cubic Y2O3 [Ia-3], Fe on Y's site, charge 0, spin 5/2, on the Y site with 6 O at a mean 2.28 Å, about S6 symmetry, nucleus: Y with 6 O at 2.24 to 2.34 Å, 3.97 Å from the atom with the most spin, mean of 6 alike by HSE → local spin population from Voronoi analysis 0.003 electrons, site-projected net spin of p character (PAW sphere) 0.002 electrons, integrated d spin density inside the atomic PAW sphere 0.002 electrons, f-orbital spin population in the atom's PAW sphere 0.001 electrons
pristine β-Si₃N₄(0001), F atom (in C4F5; bonded to C, and to Si of the surface) of reacted octafluorocyclobutane (split into C4F5 (on N and Si) and 3 × F (on Si)), coverage 0.67 per nm² by PBEsol ΔSCF on r²SCAN+rVV10 geometries (remark: not checked against measurements; the surface is metastable, as it has a lower form; other products may be lower) → F 1s XPS chemical shift referenced to the F atom bonded to C in the free C₄F₈ molecule -1.21 eV
O vacancy near the interface of SiO₂ on the ±c polar faces of 4H-SiC, 5.2 Å into the amorphous SiO2 from interface 1, the Si face, (0001), of 4H-SiC against SiO2, total charge 0, reaction: Si-Si + a free H atom → Si• + H-Si, or a bridge of H by HISS (remark: one path at one site in one model; the climb out of an intermediate well exceeds this barrier; more than one step, with one saddle converged; not checked against measurements) → forward activation energy 0.07 eV
KNbO₃ in its perovskite form, (110) film at -2% biaxial strain, space group Amm2, pseudocubic axes a ≤ b by LDA (remark: not checked against measurements; the cell is polar, so this may be a frozen ferroelectric's response) → ionic contribution to the polarization based on formal charges 22.3 μC/cm2